With PBEsol+SOC, we obtain for VZr2S6 (P-31m) a magnetization M of 0.1 μ_B/atom.

With PBEsol+SOC, we obtain for YMn₂Si₂ (I4/mmm) (lattice fixed to that of ScMn₂Si₂) a magnetization M of 0.6 μ_B/atom.

Calculations on NaLi₂MoF₆ (R3̄) ([0001] axis strained uniaxially by -3%) with LC-ωPBE yield a magnetization M of 0.3 μ_B/atom.

Calculations on WCu5 (R32) with DFT-HSE06 yield a magnetization M of 0.3 μ_B/atom.

With DFT-PBEsol, we obtain for Nb₃Mn₂Fe (P4/mmm) a magnetization M of 0.1 μ_B/atom.

Calculations on TiAgAu (I4mm) with BEEF-vdW yield a magnetization M of 0.2 μ_B/atom.

Calculations on IrPdO₄ (Cmmm) with M06-SX yield a magnetization M of 0.2 μ_B/atom.

Calculations on MnSnF6 (R-3) with DFT-r2SCAN (remark: not the ground state) yield a magnetization M of 0.6 μ_B/atom.

Calculations on FeNi₃B₂ (Fmm2) with AM05 (remark: not the ground state) yield a magnetization M of 0.4 μ_B/atom.

With r²SCAN+SOC, we obtain for rutile molybdenum dioxide a magnetization M of 0.7 μ_B/atom.

Calculations on TiV (Cmmm) (lattice fixed to that of TiNb) with DFT-PBEsol yield a magnetization M of 0.7 μ_B/atom.

Calculations on 1T-Li₂NiO₂ with DFT-PBEsol yield a magnetization M of 0.4 μ_B/atom.

Calculations on TaIrCoAl (R3m) with r²SCAN+rVV10 yield a magnetization M of 0.0 μ_B/atom.

With DFT-PBEsol, we obtain for PtAsO2F6 (Cmmm) a magnetization M of 0.1 μ_B/atom.

With DFT (LDA), we obtain for VFe₂ (Immm) (remark: doubtful) a magnetization M of 1.1 μ_B/atom.

With rev-vdW-DF2, we obtain for CrRh4 (I4/m) (+0.5% uniaxial strain along [100]) a magnetization M of 0.3 μ_B/atom.

With PBEsol+SOC, we obtain for MnNi₃Ga₂ (P3̄m1) (+1.5% biaxial strain parallel to (0001), zero out-of-plane strain) a magnetization M of 0.7 μ_B/atom.

Calculations on Mn2FeAl3 (P4/mmm) (+4.5% shear strain between [001] and [110]) with optB86b-vdW yield a magnetization M of 0.7 μ_B/atom.

Calculations on MnNi5 (Cmmm) with DFT-HSE06 yield a magnetization M of 1.3 μ_B/atom.

With optB88-vdW+SOC, we obtain for Zr₂VFe₃ (R3̄m) (P = 16 GPa) a magnetization M of 0.3 μ_B/atom.

Calculations on NbMn₄Cd (F4̄3m) (lattice fixed to that of NbMn₄In) with DFT-HSE06 yield a magnetization M of 2.2 μ_B/atom.

Calculations on Cr₃WSb₈ (P422) (ε_biax = -2.4% in the (110) plane) with DFT-HSE06 yield a magnetization M of 0.9 μ_B/atom.

Calculations on Mn₂CoAl (F4̄3m) ([110], [001] shear strain component = +1.5%) with DFT-r2SCAN (remark: doubtful: the run may have ended in a false, metastable or unconverged electronic or spin state) yield a magnetization M of 2.0 μ_B/atom. In experiments on unstrained Mn2CoAl (inverse Heusler, F-43m), the saturation moment per atom is 0.487 μB (arc-melted).

With DFT-r2SCAN, we obtain for Ta₂Fe₃Ni (R3̄m) a magnetization M of 0.6 μ_B/atom.